First-principles data

1. diamond (C), Zn on a lattice site, spin-3/2 center with charge +1 and near-T$_{d}$ symmetry: PBEsol on HSE06 geometries total spin population on the C atoms 2.67 electrons, total spin population on the Zn atoms 0.33 electrons
2. monoclinic HfO$_{2}$ (P2$_{1}$/c), C-W pair (C$_\text{O}$–W$_\text{Hf}$), S = 1/2 center of charge +1 and roughly C1 symmetry, on the O site coordinated by 4 Hf at 2.20 Å on average: DD-PBE0 on HSE06 geometries (remark: this charge is never the stable one) total spin population on the C atoms 0.68 electrons, total spin population on the Hf atoms 0.08 electrons, total spin population on the O atoms 0.26 electrons, total spin population on the W atoms -0.02 electrons